Computed values

crystal & space group & case & method & result \\
\hline
Sc4TiN5 & I4/mmm & (110) surface, 4.4 Å film & HSE & theoretical band gap 0.00 eV \\
CuSnSb & P3m1 & (11-20) face, 10.1 Å film & r²SCAN & work function 4.51 eV \\